First-principles data

When an O atom (bonded to 2 In, 1 Ga and 1 Zn; 3.01 Å from the defect) at an O vacancy (charge 0; the missing O was bonded to 2 In and 1 Ga; nearest metals In at 1.7 Å, In at 2.1 Å, Ga at 2.4 Å, Ga at 3.1 Å and Ga at 3.4 Å) in amorphous InGaZnO4 (cooled at 270 K/ps) is calculated with LAK on r²SCAN geometries (remark: such values missed their lab check; a learned potential made the glass; the structure isn't a minimum in HSE06), the oxygen-17 quadrupolar coupling C_Q is -1.33 MHz.

We ran HSE06 on r²SCAN geometries on an O atom (bonded to 2 In and 1 Ga; 3.29 Å from the defect) at interstitial H (charge +1; as a hydroxyl; nearest metals In at 2.4 Å, In at 2.8 Å, Zn at 2.8 Å, In at 2.8 Å and In at 2.9 Å) in In-Ga-Zn oxide (amorphous, 3:1:1 metal atomic ratio) (remark: such values missed their lab check; a learned potential made the glass) and found that its oxygen-17 quadrupolar coupling C_Q is 5.35 MHz.

When an O atom (bonded to 2 Ga and 1 Zn at 1.85 to 1.98 Å) (the higher in coupling of 2 such) in In-Ga-Zn oxide (amorphous, 1:3:2 metal atomic ratio) (defect-free, melt-quenched sample 1) is calculated with LAK on r²SCAN geometries (remark: such values missed their lab check; a learned potential made the glass), the oxygen-17 quadrupolar coupling C_Q is 4.57 MHz.

We ran HSE06 on r²SCAN geometries on an O atom (bonded to 4 In; 2.97 Å from the defect) at an O vacancy holding one H (charge +1; as H on metal; the missing O was bonded to 2 In and 2 Ga; nearest metals Ga at 2.0 Å, In at 2.1 Å, Ga at 2.3 Å, In at 2.7 Å and Ga at 3.3 Å) in indium gallium oxide (amorphous, 3 In per 1 Ga) (remark: such values missed their lab check; a learned potential made the glass) and found that its oxygen-17 quadrupolar coupling C_Q is -1.42 MHz.